With r²SCAN, we obtain for TiNbZr4Zn6 (I4/mmm) (remark: doubtful: the cell and its end members may not have kept one structure) an energy of mixing ΔE_mix (reference states: TiZr2Zn3 and NbZr2Zn3, both in space group P4/mmm) of 8.038 meV per atom.